We ran HISS on the (010) monoclinic rubidium calcium bromide Rb2CaBr4 surface (space group No. 12) (10.8 Å thin film) and found that its calculated band gap E_g is 5.30 eV.